| formula | symmetry | theory | remark | result |
|---|---|---|---|---|
| BaZr(BO3)2 | R-3c | G0W0 with the Bethe-Salpeter equation (from r2SCAN) | - | theoretical E_g^opt (G0W0+BSE) 6.02 eV; energy of the lowest-lying direct excitonic state at the G₀W₀+BSE level 6.02 eV; theoretical electron–hole binding energy counted in the optical gap E_opt 1.13 eV |
| MgZnSe2 | P-4m2 | G0W0 with the Wannier-Mott model (from r2SCAN) | with the binding by the Wannier-Mott model | theoretical E_g^opt (G0W0+BSE) 3.48 eV; energy of the lowest-lying direct excitonic state at the G₀W₀+BSE level 3.48 eV |